Simulation summary

the gas-phase silylation Mo(N(CH3)2)4 + SiH4 → Mo(N(CH3)2)3(SiH3) + HN(CH3)2 | ωB97X-D3(BJ) | H-N distance (new bond in the second product) 1.01 Å | H-N Mayer bond order (new bond in the second product) 0.98
the product complex of the gas-phase protolysis Rh(Me-amd)(CO)2 + HCOOH → Rh(HCOO)(CO)2 + HMe-amd, singlet; HMe-amd: N,N'-dimethylacetamidine, Me-amd: N,N'-dimethylacetamidinate | ωB97X-D3(BJ) | H-N distance (bond that the reaction forms) 1.02 Å | H-N Mayer bond order (bond that the reaction forms) 0.90
transition state of the gas-phase reaction Ru(C2H5)Cp(CO) + Si(NH2)4 → RuH(NHSi(NH2)3)(C2H5)Cp(CO), singlet path; second reactant: a molecular model of an amino group; surface modeled: silicon nitride | ωB97X-D3(BJ) | H-N distance (breaking bond) 1.66 Å | H-N Mayer bond order (breaking bond) 0.12 | Ru-H distance (forming bond) 1.57 Å | Ru-H Mayer bond order (forming bond) 0.71 | Ru-N distance (forming bond) 2.12 Å | Ru-N Mayer bond order (forming bond) 0.59
gas-phase reaction Hf(MeCp)2(CH3)2 + cyclo[NHSiH2NHSiH2] → Hf(cyclo[NSiH2NHSiH2])(MeCp)(CH3)2 + MeCpH, second reactant: a molecular model of a silazane ring of two Si; surface modeled: silicon nitride; MeCpH: 1-methylcyclopentadiene | ωB97X-D3(BJ) (remark: a structure keeps a stray imaginary mode) | H-N distance (reacting bond in the second reactant) 1.00 Å | H-N Mayer bond order (reacting bond in the second reactant) 0.96
gas-phase reaction MoO2Br2 + cyclo[NHSiH2NHSiH2] → MoO2(cyclo[NSiH2NHSiH2])Br + HBr, second reactant: a molecular model of a silazane ring of two Si; surface modeled: silicon nitride | ωB97X-D3(BJ) (remark: a structure keeps a stray imaginary mode) | H-N distance (reacting bond in the second reactant) 1.00 Å | H-N Mayer bond order (reacting bond in the second reactant) 0.96
the transition state of the gas-phase reaction MoO2Br2 + Si(NH2)(OSiH3)3 → MoO(NHSi(OSiH3)3)(OH)Br2, singlet path; second reactant: a molecular model of an amino group on oxide; surface modeled: silicon oxynitride | ωB97X-D3(BJ) (remark: another of the model's groups binds in the highest saddle, which may lie too low) | H-N distance (breaking bond) 1.42 Å | H-N Mayer bond order (breaking bond) 0.26 | Mo-N distance (forming bond) 2.19 Å | Mo-N Mayer bond order (forming bond) 0.69 | H-O distance (forming bond) 1.12 Å | H-O Mayer bond order (forming bond) 0.61
reactant complex of the gas-phase reaction Zr(N(CH3)2)4 + SiH3OH → Zr(N(CH3)2)3(OSiH3) + HN(CH3)2, singlet; second reactant: a molecular model of a lone silanol, in its smallest model; surface modeled: silica | ωB97X-D3(BJ) | H-N distance (bond that the reaction forms) 3.32 Å | H-N Mayer bond order (bond that the reaction forms) 0.00
formation of Mo(NH<sub>2</sub>NH)(OH)F<sub>4</sub> from MoOF<sub>4</sub> and N<sub>2</sub>H<sub>4</sub> via gas-phase addition | ωB97X-D3(BJ) | H-N distance (broken bond, in the product) 3.35 Å | H-N Mayer bond order (broken bond, in the product) 0.00 | Mo-N distance (new bond in the product) 2.01 Å | Mo-N Mayer bond order (new bond in the product) 1.59 | H-O distance (new bond in the product) 0.97 Å | H-O Mayer bond order (new bond in the product) 0.93
the transition state of the gas-phase reaction HN(CH3)2 + SiCl(OSiH3)3 → HCl + Si(OSiH3)3(N(CH3)2), singlet path, step 1 of 2; second reactant: a molecular model of a chloride; surface modeled: silica | ωB97X-D3(BJ) | H-N distance (bond that the reaction breaks) 1.02 Å | H-N Mayer bond order (bond that the reaction breaks) 0.91 | Si-Cl distance (bond that the reaction breaks) 2.31 Å | Si-Cl Mayer bond order (bond that the reaction breaks) 0.74 | H-Cl distance (bond that the reaction forms) 2.30 Å | H-Cl Mayer bond order (bond that the reaction forms) 0.06
product complex of the gas-phase silylation Cu(iPr-amd) + SiH4 → Cu(SiH3) + HiPr-amd, singlet; HiPr-amd: N,N'-diisopropylacetamidine, iPr-amd: N,N'-diisopropylacetamidinate | ωB97X-D3(BJ) | H-N distance (bond that the reaction forms) 1.01 Å | H-N Mayer bond order (bond that the reaction forms) 0.98
transition structure for the gas-phase addition of C<sub>6</sub>H<sub>5</sub>NH<sub>2</sub> to the OSiH<sub>2</sub>OSiH<sub>2</sub>OSiH<sub>2</sub> ring to form C<sub>6</sub>H<sub>5</sub>NHSiH<sub>2</sub>OSiH<sub>2</sub>OSiH<sub>2</sub>OH, singlet path; second reactant: a molecular model of a siloxane ring of three Si; surface modeled: silica | ωB97X-D3(BJ) | H-N distance (breaking bond) 1.09 Å | H-N Mayer bond order (breaking bond) 0.75 | Si-O distance (breaking bond) 2.42 Å | Si-O Mayer bond order (breaking bond) 0.25 | H-O distance (forming bond) 1.47 Å | H-O Mayer bond order (forming bond) 0.22
the transition state of the gas-phase addition MoO2I2 + NH3 → MoO(NH2)(OH)I2, singlet path | ωB97X-D3(BJ) | H-N distance (breaking bond) 1.43 Å | H-N Mayer bond order (breaking bond) 0.29 | Mo-N distance (forming bond) 2.16 Å | Mo-N Mayer bond order (forming bond) 0.81 | H-O distance (forming bond) 1.11 Å | H-O Mayer bond order (forming bond) 0.61
reactant complex of the gas-phase reaction Zr(N(CH3)2)4 + HOSiH2OSiH2OH → Zr(OSiH2OSiH2OH)(N(CH3)2)3 + HN(CH3)2, singlet; second reactant: a molecular model of a pair of neighbouring silanols; surface modeled: silica | ωB97X-D3(BJ) | H-N distance (bond that the reaction forms) 1.91 Å | H-N Mayer bond order (bond that the reaction forms) 0.07
gas-phase reaction C6H5NH2 + Si(OCH3)(OSiH3)3 → CH3OH + Si(OSiH3)3(NHC6H5), second reactant: a molecular model of a methoxy group; surface modeled: silica | ωB97X-D3(BJ) | H-N distance (reacting bond in the first reactant) 1.01 Å | H-N Mayer bond order (reacting bond in the first reactant) 0.98 | Si-O distance (reacting bond in the second reactant) 1.62 Å | Si-O Mayer bond order (reacting bond in the second reactant) 1.24 | Hirshfeld charge on the Si at the reaction site in the second reactant 0.6 e
product complex of the gas-phase reaction Zr(N(CH3)2)4 + HOSiH2OSiH2OH → Zr(OSiH2OSiH2OH)(N(CH3)2)3 + HN(CH3)2, singlet; path: proton relay through the neighboring OH; second reactant: a molecular model of a pair of neighbouring silanols; surface modeled: silica | ωB97X-D3(BJ) | H-N distance (bond that the reaction forms) 1.01 Å | H-N Mayer bond order (bond that the reaction forms) 0.93 | H-O distance (bond that the reaction forms) 0.97 Å | H-O Mayer bond order (bond that the reaction forms) 0.85